DFT results

| formula | theory | remark | result |
|---|---|---|---|
| CH3N* → CH2N* + H* on Ru(10-15) | harmonic transition-state theory on rev-vdW-DF2 | this method missed its lab check on barriers | log10 k_fwd (s⁻¹) at 200 °C 7.2; log10 k_fwd (s⁻¹) at 300 °C 8.2; log10 k_fwd (s⁻¹) at 400 °C 8.9; common logarithm of the rate constant of the back reaction in s⁻¹ per site, at 300 °C and unit coverages 4.9 |
| ring-opening step cyclo[CCCCHCHCH]* -> CCHCHCHCC* on the Mo(321) surface | harmonic transition-state theory on r2SCAN+rVV10//rev-vdW-DF2 | the same calculation in rev-vdW-DF2 missed its lab check on barriers; the barrier may be too low, as DFT didn't follow the whole path | log10 k_fwd (s⁻¹) at 200 °C 7.8; log10 k_fwd (s⁻¹) at 300 °C 8.7; log10 k_fwd (s⁻¹) at 400 °C 9.3; log10(k_rev/s⁻¹) at 300 °C -0.1 |
| Al(CH3)Cl2* → Al(CH3)Cl* + Cl* on Rh(111) | harmonic transition-state theory on rev-vdW-DF2 | this method missed its lab check on barriers | log10 k_fwd (s⁻¹) at 200 °C 11.8; log10 k_fwd (s⁻¹) at 300 °C 12.0; log10 k_fwd (s⁻¹) at 400 °C 12.1; common logarithm of the rate constant of the back reaction in s⁻¹ per site, at 300 °C and unit coverages 10.0; log10 of the reactive sticking probability at 300 °C 0.0 |